DFT results

According to r2SCAN+rVV10, harmonic, tetragonal silver indium aluminum selenide Ag2InAlSe4 (I-4) has a frequency of the lowest-lying optic mode at the Brillouin-zone centre (r²SCAN, imaginary taken as negative) of 20 1/cm, a highest optical phonon frequency at the Gamma point calculated with r2SCAN without LO/TO splitting of 353 1/cm, a lowest cell-doubling phonon frequency (r2SCAN, negative if imaginary) of 21 1/cm, a phonon ω_min (r2SCAN, negative if imaginary, else 0) of 0 1/cm, a highest phonon frequency calculated with r2SCAN of 369 1/cm and an average phonon frequency ⟨ω⟩ calculated with r2SCAN of 147 1/cm.